DFT results

Ag18CuN6Se5O18 (P3), (10-10) surface | DFT (r2SCAN) | surface energy 0.46 J/m²
NiCuAl(0001) surface (P-3m1), treated as non-magnetic | DFT (r2SCAN) | surface energy 1.78 J/m²
In₂SiSe(102) surface (I-42d) | r2SCAN+rVV10 | surface energy 0.72 J/m²
UFe4Al8 (I4/mmm), (110) surface | DFT (r2SCAN) | surface energy 1.76 J/m²
YGeTe₃(401) surface (C2/m) | r2SCAN+rVV10 (remark: perhaps lowered by a distortion) | surface energy 0.21 J/m²
K2TiO3 (Cmcm), (111) surface | DFT (r2SCAN) | surface energy 0.56 J/m²
TiAl2 (Cmmm), (010) surface | DFT (r2SCAN) | surface energy 1.70 J/m²
ordered Mg₀.₂₅Zn₀.₇₅Te(100) surface (P-43m) | r2SCAN+rVV10 | surface energy 0.51 J/m²
Nb₅B₆(010) surface (Cmmm) | DFT (r2SCAN) | surface energy 3.37 J/m²
Tb2Sn2O7 (Fd-3m), (111) surface | DFT (r2SCAN) (remark: may be polar) | surface energy 1.67 J/m²
BiCu₄Al₃(SO₄)₈(100) surface (C2/m) | DFT (r2SCAN) | surface energy 0.25 J/m²
CeCuGe(10-12) surface (P6₃/mmc) | DFT (r2SCAN) | surface energy 1.12 J/m²